Calculated properties

Within r2SCAN, an O atom (bonded to 1 In and 3 Zn; 3.86 Å from the defect) at an O vacancy holding one H (charge -1; as H on metal; the missing O was bonded to 1 In and 3 Zn; nearest metals Zn at 1.7 Å, Zn at 1.9 Å, In at 2.1 Å, Zn at 2.6 Å and Zn at 2.9 Å) in amorphous In-Zn oxide (In:Zn = 1:5) (remark: such values missed their lab check; a learned potential made the glass; it may ionize in a larger cell; metals trap two of the electrons, and in HSE06 such forms are almost never as stable as charge +1) is found to have a ¹⁷O quadrupolar coupling constant C_Q of -2.73 MHz and a ηQ of 0.19. An O atom (neighbours Ga at 1.82 Å (which has 4 O), Ga at 1.89 Å (5 O), In at 2.14 Å (6 O)) in amorphous In-Ga oxide (In:Ga = 1:5) (defect-free, quenched sample 6, 1 eV broadening, energy scale calibrated to ZnO's measured peak) was studied in r2SCAN with half a core hole (remark: such values missed their lab check; a learned potential made the glass), where its photon energy at which the O K-edge absorption cross section first reaches 0.25 Mb equals 532.57 eV, its intensity-weighted mean energy of the O K-edge absorption (528–548 eV) equals 539.28 eV, its energy of the 1st of 3 peaks in the oxygen K-edge X-ray absorption spectrum equals 534.4 eV, its O K-edge photoabsorption peak location (no. 2 of 3) equals 536.4 eV and its position of the 3rd of 3 oxygen K-edge X-ray absorption peaks equals 538.9 eV. Mn(CF₃)(CO)₄ → Mn(CO)₄ + CF₃ (gas phase) was studied in B2GP-PLYP-D3(BJ)//ωB97X-D3(BJ) (remark: not checked against measurements; a ground state's spin is unsure; spin-contaminated), where its BDE(0 K) equals 2.91 eV. a polar Pca2_1 Hf₀.₅Zr₀.₅O₂(111) slab between the (0001) faces of two ruthenium electrodes shorted together (6 cation planes thick, ordered alloy, hcp Ru strained to fit the film, abrupt single-domain model, polarization counted from cubic fluorite, with Zr in place of all the outermost cations at its top interface) was studied in LDA on r2SCAN+rVV10 geometries (remark: not checked against measurements; such voltages were far off in lab checks, mostly with the wrong sign), where its built-in potential difference at zero D field (electron SBH, top minus bottom) equals 0.04 V. An Irᵢ center in TaSi₂ (P6₂22, No. 180) was studied in r2SCAN, where its q_Bader(Ir) equals -3.24 e, its magnetic moment on the Ir atom equals 0 μB, its Ω_rel equals 23.2 Å³, its closest Ir-Si contact equals 2.22 Å and its closest Ir-Ta contact equals 2.75 Å. The band of the umbrella of CH3 bonded to Si (3 modes per cell) at the reacting site after the step SiMe3(NMe2) → SiMe3* + NMe2* on θ_O = 0.5 ML on Mo(110), threefold hollow sites, (2×1) (1.1 nm² cell) was studied in PBEsol (remark: such values missed their lab check in r2SCAN+rVV10; the product may have lower forms), where its intensity-weighted mean harmonic frequency equals 1213 cm^-1. O-site vacancy in the amorphous phase of Ga₂O₃ (180-atom sample no. 5) was studied in HSE06 (relaxed in HSE06) + transition-state theory with r2SCAN prefactors (remark: a learned potential made the glass; not checked against measurements), where its log₁₀(D₀ / cm² s⁻¹) for charge state +2, 100–400 °C equals -0.1. Within HSE06-D3(BJ)//r2SCAN+rVV10, the reaction Mn* + 2 Cl* + 2 NH3(g) → Mn vacancy + Mn(NH2)2(g) + 2 HCl(g) at a top Mn atom (originally bonded to 5 Cl) on MnCl2(10-14) (1.58 nm² cell) (remark: r2SCAN+rVV10 missed its lab check on which materials etch) is found to have a ΔE_overall per atom removed of 5.80 eV. the aqueous reaction H2O2 + AlCl2(AsH2)(H2O) → H2O + AlCl2(OAsH2)(H2O) (undissociated molecules at 1 mol/L in pure water, no explicit solvent) was studied in DLPNO-CCSD(T)/CBS//B3LYP-D4 plus ωB97M-V/SMD solvation (remark: checked against only a few measurements), where its G(products) − G(reactants) at 25 °C equals -402.1 kJ mol⁻¹. gaseous AlH(OMe)2 (name: hydridodimethoxoaluminium) was studied in binary-encounter-Bethe (BEB) theory on G0W0 levels//ωB97X-D3(BJ) (remark: not checked against measurements), where its ionization rate constant Kiz for Maxwellian electrons at Te = 2 eV equals 2.1e-16 m³/s, its ionization rate constant Kiz for Maxwellian electrons at Te = 3 eV equals 2e-15 m³/s, its ionization rate constant Kiz for Maxwellian electrons at Te = 5 eV equals 1.5e-14 m³/s and its ionization rate constant Kiz for Maxwellian electrons at Te = 10 eV equals 8.2e-14 m³/s. An In atom (bonded to 5 O at 2.05 to 2.16 Å) in non-crystalline In₂O₃ (defect-free, quenched sample 6) was studied in HSE06 on r2SCAN geometries (remark: such values missed their lab check, which had only other elements; a learned potential made the glass), where its nuclear quadrupole interaction constant C_Q(¹¹⁵In) equals -135 MHz. An O atom (bonded to 4 In; 2.80 Å from the defect) at an O vacancy (charge 0; the missing O was bonded to 3 In; nearest metals In at 1.7 Å, In at 2.1 Å, In at 3.4 Å, In at 3.6 Å and In at 3.8 Å) in amorphous In-Zn oxide (In:Zn = 2:1) was studied in LAK on r2SCAN geometries (remark: such values missed their lab check; a learned potential made the glass; it may ionize in a larger cell), where its ¹⁷O quadrupolar coupling constant C_Q equals -1.05 MHz. Ti on Al's site in wurtzite AlN (P63mc) (charge 0, spin 1/2, about Cs symmetry, nucleus: Al with 4 N at 1.88 to 1.90 Å, 3.16 Å from the atom with the most spin, mean of 2 alike) was studied in r2SCAN on HSE06 geometries, where its ²⁷Al quadrupolar coupling constant equals 2.13 MHz and its net unpaired spin inside the atomic Voronoi polyhedron equals 0.007 electrons. HF₂⁻ attack on a SiF₃-OSiH₃ cluster representing SiO₂ with Si–O bond rupture in aqueous medium (2 further explicit waters, etchant at 1 mol/L, associative path) was studied in r2SCAN-D4/SMD//B3LYP-D4 (remark: this method missed its lab check; the change with temperature is unreliable; rough, as its top isn't a saddle), where its log10 of the Eyring rate constant per bond (s⁻¹) at 80 °C and 1 M etchant equals 8.0. Within r2SCAN with HSE06 band edges, a Ptᵢ center in cubic BAs (in the growth that favours it most, with chemical potentials relative to the elements of -1.77 eV for Pt) (remark: a lower state may be missing; not checked against measurements) is found to have a defect formation energy ΔHD,q (q = +2, EF = EV) of 6.89 eV, a defect formation energy ΔHD,q (q = +1, EF = EV) of 6.90 eV, a defect formation energy ΔHD,q (q = 0, EF = EV) of 7.25 eV and a formation energy (EF = Eg/2) of 7.25 eV. One N2 molecule in amorphous Na2Si2O5 (at one cell's lowest site, centred 2.85 Å from the nearest atom of the undisturbed glass, closest contact N to Na 2.45 Å, at rest) was studied in r2SCAN+rVV10 (remark: a learned potential made the glass), where its net AIM charge on the molecule equals -0.05 e, its molecular bond length d equals 1.112 Å, its maximum displacement magnitude among the glass matrix atoms equals 0.14 Å and its distortion energy of the glass matrix equals 0.05 eV. A Mo atom (bonded to 5 S at 2.36 to 2.38 Å; 2.3 Å from the defect's centre; 3.0 Å into the monolayer MoS2 from the other interface) at an S vacancy (charge -1; spin moment 1 μB; 1.6 Å into the monolayer MoS2 from the interface) in a stack of amorphous Al₂O₃ film on a monolayer of MoS₂ was studied in HSE06 on HSE06+D3(BJ) geometries (remark: one small model of the interface), where its net charge on Mo from ground-state IAO population analysis equals 0.36 e. An Ag(Si) center in 4H-SiC (4H polytype, charge +1, spin 1, on the hexagonal site of Si, about C1 symmetry, nucleus: C with 4 Si at 1.87 to 1.89 Å, 2.9 Å from the atom with the most spin) was studied in PBEsol on HSE06 geometries, where its A_iso(¹³C) equals 6.17 MHz, its ¹³C anisotropic hyperfine parameter b (A∥ = a + 2b) equals 2.49 MHz and its net unpaired spin inside the atomic Voronoi polyhedron equals 0.045 electrons. Within RPBE//r2SCAN+rVV10, the etch step (*N)Si(OH)3 + H2O(g) + H2O(g) → *NH + H2O(g) + Si(OH)4(g) (H2O breaking the last Si-N back bond, with a second H2O as the proton's relay; once the site has reacted with 2 H2O) on (0001) face of beta-Si₃N₄ carrying 6.0 NH₂ and 6.0 NH groups per square nanometer (1.50 nm² cell) (remark: not checked against measurements) is found to have a total adsorption energy of the two co-adsorbed reactants (negative for exothermic adsorption) of -0.50 eV, an E_rxn (non-interacting products minus non-interacting reactants) of -0.89 eV, a reaction energy from separated reactants to adsorbed products of -1.06 eV and a desorption energy E_des of both gas-phase products of 0.18 eV. The band of the antisymmetric Hf-O stretch of OH bonded to two Hf (mixed with the bend of OH bonded to two Hf; symmetric Hf-O stretch of OH bonded to two Hf; 2 modes per cell) at the reacting site after the step O-H* + O-HfCl3* → (O)2HfCl2* + HCl (earlier: HfCl4 binds at O-H and loses Cl as HCl) on amorphous HfO₂ surface carrying 6.7 × 10¹⁴ OH/cm² (1.2 nm² cell) was studied in r2SCAN+rVV10 (remark: not checked against measurements; one small patch, and a learned potential made the glass; the product may have lower forms; less sure, as it couples to atoms that were held), where its infrared intensity per cell for polarization perpendicular to the surface equals 9.2 km/mol. An O atom (of a hydroxyl; neighbours In at 2.16 Å (which has 6 O), In at 2.23 Å (5 O), In at 2.51 Å (6 O); H at 0.988 Å; 0.99 Å from the defect) at interstitial H (charge +1; as a hydroxyl; nearest metals Ga at 2.6 Å, In at 2.6 Å, In at 2.8 Å, In at 3.0 Å and In at 3.3 Å) in In-Ga-Zn oxide (amorphous, 4:1:1 metal atomic ratio) (1 eV broadening, energy scale calibrated to ZnO's measured peak) was studied in r2SCAN with a full core hole (remark: not checked against measurements; a learned potential made the glass; the structure isn't a minimum in HSE06; includes a lasting rearrangement of the glass), where its O K-edge XANES peak height (absolute cross section, peak 1 of 2) equals 0.80 Mb and its σ_peak (O K-edge, 2nd of 2 peaks) equals 1.39 Mb. F on O's site next to N on O's site in anatase TiO2 (I41/amd) (charge +1, spin 1/2, about Cs symmetry, nucleus: O with 3 Ti at 1.91 to 2.00 Å, 2.79 Å from the atom with the most spin, mean of 2 alike) was studied in HSE06 (remark: this charge is never the stable one), where its isotropic ¹⁷O HFCC equals -9.31 MHz, its ¹⁷O dipolar hyperfine coupling T (A∥ = a_iso + 2T) equals -5.15 MHz, its ¹⁷O NQCC equals -0.97 MHz, its quadrupolar asymmetry parameter ηQ equals 0.87, its net unpaired spin inside the atomic Voronoi polyhedron equals 0.031 electrons and its s-projected spin magnetization within the atom's PAW sphere equals 0.001 electrons. The band of the antisymmetric C-H stretch of CH3 bonded to Si (6 modes per cell) at the reacting site after the step N-H* + SiMe3(NMe2) → N-SiMe3* + HNMe2 on GaN(10-10), with one NH2 on each top Ga and one H on each top N (1.0 nm² cell) was studied in PBEsol (remark: not checked against measurements; another conformer than in r2SCAN+rVV10; the product may have lower forms; rough, from few k-points), where its total in-plane IR intensity per cell (both components added) equals 61 km/mol. Within ωB97M-V//ωB97X-D3(BJ), the reaction of YCl₃ with Si₂Cl₆ to form Y(SiCl₃)Cl₂ and SiCl₄ in the gas phase is found to have an Eckart κ(T) for the highest transition state at T = 100 °C of 1, an Eckart κ(T) for the highest transition state at T = 200 °C of 1, an Eckart κ(T) for the highest transition state at T = 300 °C of 1 and an Eckart κ(T) for the highest transition state at T = 400 °C of 1.